Simulation summary

sphalerite-type CdTe, Ru atom occupying a Cd lattice site, under the most favorable growth conditions for the defect by r²SCAN+rVV10 with HSE06 band edges -> defect formation energy at mid-gap 2.64 eV
MgCdTe2(11-20) (P3m1), MgCdTe2 termination above MgCdTe2, from the bulk band edges by HSE06 -> conduction band minimum below the vacuum level 3.73 eV
BiAl2S4 (P4/nnc), Br on S's site by DD-RSH-CAM (remark: further charges may be stable) -> charge-state transition level (−/+) referenced to the VBM 2.81 eV, charge-state transition level (−/+) under the CBM 1.02 eV
BaAgTeF (P4/nmm), Te-site vacancy, under the most favorable growth conditions for the defect by r²SCAN+rVV10 with HSE06 band edges -> defect formation energy at mid-gap 1.86 eV
In4As3P (Pmm2), As vacancy, site 1c at 0.5 0 0.25 by r²SCAN+rVV10 with HSE06 band edges -> ZPL energy for electron capture by the +3 charge state 0.42 eV, lattice reorganization energy λ (e⁻ capture, initial q = +3) 0.45 eV, mean phonon energy ħω for electron capture at q = +3 8 meV, lower bound on the Huang–Rhys factor S for electron capture in charge state +3 54.2, classical electron capture barrier for charge state +3 0.00 eV
ε-Au3In(010), 2 Au termination above AuIn by r²SCAN -> work function 5.15 eV
Ca4Ru2O9(10-1) (P21/c), half a plane of O termination above Ca2O0.5 (out of Ca3O), O, 3 O, CaRu2, 3 O and O, from the bulk band edges by r²SCAN -> conduction band minimum below the vacuum level 2.88 eV
Ag2Al2Se3S (C2), Co atom occupying an Al lattice site, under the most favorable growth conditions for the defect by r²SCAN with HSE06 band edges (remark: further charges may be stable) -> defect formation energy at mid-gap 0.35 eV
Cu2HgSiSe2S2 (Fmm2), N atom occupying a Se lattice site by HSE06 (remark: further charges may be stable) -> charge-state transition level (−/0) referenced to the VBM 0.46 eV, charge-state transition level (−/0) under the CBM 0.85 eV
LaMg2NbN4 (Pmn21), O on N's site, site 4b at 0.22 0.66 0.61 by r²SCAN with HSE06 band edges (remark: further charges may be stable) -> charge-state transition level (0/+) referenced to the VBM 2.97 eV, charge-state transition level (0/+) under the CBM 0.54 eV
La6SiSe2S3(001) (C2/m), half a plane of S termination above La and Se by r²SCAN+rVV10 -> perpendicular relaxation of the outermost sulfur atoms away from the slab's central plane -0.11 Å
Ti3Si(110) (P42/n), 2 Ti termination above Si by r²SCAN -> surface energy per unit area 1.95 J/m^2